Within r2SCAN+U, SrWF6 (P-1) is found to have a Sr RMS displacement per axis at 0 K of 0.043 angstrom, a W RMS displacement per axis at 0 K of 0.033 angstrom and a F RMS displacement per axis at 0 K of 0.069 angstrom.
SrMg2BiSb (P3m1) was studied in r2SCAN+rVV10, where its Sr RMS displacement per axis at 0 K equals 0.046 angstrom, its Mg RMS displacement per axis at 0 K equals 0.061 angstrom, its Bi RMS displacement per axis at 0 K equals 0.036 angstrom and its Sb RMS displacement per axis at 0 K equals 0.040 angstrom.
beta-TaON (P21/c) was studied in DFT (r2SCAN), where its Ta RMS displacement per axis at 0 K equals 0.025 angstrom, its O RMS displacement per axis at 0 K equals 0.052 angstrom and its N RMS displacement per axis at 0 K equals 0.048 angstrom.
Ni2V2O7 (P2_1/c) was studied in r2SCAN+U, where its Ni RMS displacement per axis at 0 K equals 0.040 angstrom, its V RMS displacement per axis at 0 K equals 0.037 angstrom and its O RMS displacement per axis at 0 K equals 0.057 angstrom.
Within DFT (r2SCAN), Ca2SnO2S2 (C2/m) is found to have a Ca RMS displacement per axis at 0 K of 0.052 angstrom, a Sn RMS displacement per axis at 0 K of 0.036 angstrom, an O RMS displacement per axis at 0 K of 0.057 angstrom and a S RMS displacement per axis at 0 K of 0.056 angstrom.
Within r2SCAN+rVV10, Ba2AuBi (Fm-3m) is found to have a Ba RMS displacement per axis at 0 K of 0.044 angstrom, an Au RMS displacement per axis at 0 K of 0.052 angstrom and a Bi RMS displacement per axis at 0 K of 0.038 angstrom.
Within DFT (r2SCAN), Sr2CoN2 (I4/mmm) is found to have a Sr RMS displacement per axis at 0 K of 0.040 angstrom, a Co RMS displacement per axis at 0 K of 0.045 angstrom and a N RMS displacement per axis at 0 K of 0.063 angstrom.
AlSiP3 (Pnma) was studied in DFT (r2SCAN), where its Al RMS displacement per axis at 0 K equals 0.054 angstrom, its Si RMS displacement per axis at 0 K equals 0.047 angstrom and its P RMS displacement per axis at 0 K equals 0.046 angstrom.
Within DFT (r2SCAN), Ba4Zr3O10 (I4/mmm) is found to have a Ba RMS displacement per axis at 0 K of 0.037 angstrom, a Zr RMS displacement per axis at 0 K of 0.032 angstrom and an O RMS displacement per axis at 0 K of 0.065 angstrom.
Within DFT (r2SCAN), NASICON-type LiTi2(PO4)3 is found to have a Li RMS displacement per axis at 0 K of 0.137 angstrom, a Ti RMS displacement per axis at 0 K of 0.039 angstrom, a P RMS displacement per axis at 0 K of 0.039 angstrom and an O RMS displacement per axis at 0 K of 0.060 angstrom.
Within r2SCAN+rVV10, Pa2N3Cl (C2/m) is found to have a Pa RMS displacement per axis at 0 K of 0.026 angstrom, a N RMS displacement per axis at 0 K of 0.056 angstrom and a Cl RMS displacement per axis at 0 K of 0.056 angstrom.
ilmenite-type LiNbO3 was studied in DFT (r2SCAN), where its Li RMS displacement per axis at 0 K equals 0.101 angstrom, its Nb RMS displacement per axis at 0 K equals 0.035 angstrom and its O RMS displacement per axis at 0 K equals 0.057 angstrom.
Fe3VSe4 (P-4) was studied in DFT (r2SCAN), where its Fe RMS displacement per axis at 0 K equals 0.050 angstrom, its V RMS displacement per axis at 0 K equals 0.042 angstrom and its Se RMS displacement per axis at 0 K equals 0.045 angstrom.
Within DFT (r2SCAN), LaInS3 (Pnma) is found to have a La RMS displacement per axis at 0 K of 0.038 angstrom, an In RMS displacement per axis at 0 K of 0.039 angstrom and a S RMS displacement per axis at 0 K of 0.052 angstrom.
Within DFT (r2SCAN), SrNiOS (P4/nmm) is found to have a Sr RMS displacement per axis at 0 K of 0.045 angstrom, a Ni RMS displacement per axis at 0 K of 0.044 angstrom, an O RMS displacement per axis at 0 K of 0.066 angstrom and a S RMS displacement per axis at 0 K of 0.051 angstrom.
Within DFT (r2SCAN), B2 CoAl is found to have a Co RMS displacement per axis at 0 K of 0.037 angstrom and an Al RMS displacement per axis at 0 K of 0.045 angstrom.
Ga2S3 (Imm2) was studied in DFT (r2SCAN), where its Ga RMS displacement per axis at 0 K equals 0.044 angstrom and its S RMS displacement per axis at 0 K equals 0.053 angstrom.
Within r2SCAN+rVV10, vacancy-ordered double perovskite Cs2PtBr6 (Fm-3m) is found to have a Cs RMS displacement per axis at 0 K of 0.049 angstrom, a Pt RMS displacement per axis at 0 K of 0.034 angstrom and a Br RMS displacement per axis at 0 K of 0.051 angstrom.
clathrate-I Si was studied in DFT (r2SCAN), where its Si RMS displacement per axis at 0 K equals 0.049 angstrom.
Within r2SCAN+rVV10, WCl6 (P-3m1) is found to have a W RMS displacement per axis at 0 K of 0.038 angstrom and a Cl RMS displacement per axis at 0 K of 0.064 angstrom.
Within DFT (r2SCAN), ZnScGaO4 (R3m) is found to have a Zn RMS displacement per axis at 0 K of 0.041 angstrom, a Sc RMS displacement per axis at 0 K of 0.043 angstrom, a Ga RMS displacement per axis at 0 K of 0.035 angstrom and an O RMS displacement per axis at 0 K of 0.053 angstrom.
Within DFT (r2SCAN), Ba4O3F2 (C2/m) is found to have a Ba RMS displacement per axis at 0 K of 0.040 angstrom, an O RMS displacement per axis at 0 K of 0.070 angstrom and a F RMS displacement per axis at 0 K of 0.070 angstrom.
Within DFT (r2SCAN), phosgenite (Pb2(CO3)Cl2) is found to have a Pb RMS displacement per axis at 0 K of 0.042 angstrom, a C RMS displacement per axis at 0 K of 0.055 angstrom, an O RMS displacement per axis at 0 K of 0.067 angstrom and a Cl RMS displacement per axis at 0 K of 0.068 angstrom.
Within r2SCAN+U, MgIn2VF6 (Fm-3m) is found to have a Mg RMS displacement per axis at 0 K of 0.051 angstrom, an In RMS displacement per axis at 0 K of 0.054 angstrom, a V RMS displacement per axis at 0 K of 0.042 angstrom and a F RMS displacement per axis at 0 K of 0.072 angstrom.